formula  symmetry  theory  superconducting Tc (mu* = 0.10) [K]  superconducting Tc (mu* = 0.16) [K]
BaSrSi2  Amm2  r²SCAN  0.00  0.00